First-principles data

We ran DD-PBE0 on HSE06 geometries on lanthanum replacing zirconium adjacent to tantalum replacing zirconium (La$_\text{Zr}$–Ta$_\text{Zr}$) in monoclinic ZrO$_2$ (charge +1, spin 1/2, about C1 symmetry, nucleus: Zr with 7 O at 2.01 to 2.38 Å, 2.22 Å from the atom with the most spin) (remark: not checked against measurements; a lower, rearranged state exists) and found that its C$_Q$(⁹¹Zr) is 28.6 MHz. When Ga on Hf's site next to Ta on Hf's site in HfZrO4 (Pc) (polar orthorhombic phase, Hf and Zr in alternate (001) planes, charge -1, spin 1/2, about C1 symmetry, nucleus: Zr with 7 O at 2.03 to 2.29 Å, 3.44 Å from the atom with the most spin) is calculated with DD-PBE0 on HSE06 geometries (remark: not checked against measurements), the C$_Q$(⁹¹Zr) is -24.0 MHz.